DFT results

| crystal | case | theory | result |
|---|---|---|---|
| gaseous ZnBr⁻ | singlet, anion of: zinc monobromide | ωB97X-D3(BJ) | internuclear separation R(Zn–Br) 2.671 angstrom |
| gaseous ZnBrI | name: bromoiodozinc | ωB97X-D3(BJ) | internuclear separation R(Zn–Br) 2.225 angstrom; internuclear separation R(Zn–I) 2.393 angstrom; θ_Br-Zn-I 180 degrees |
| gaseous Zn(C2H5)Br | - | PBE0-D3(BJ) | Zn–Br distance, centre to ligand 2.229 angstrom; Zn–C distance, centre to ligand 1.929 angstrom; IAO atomic charge at the Zn centre 1.18 e; Bader charge on the central Zn 0.86 e |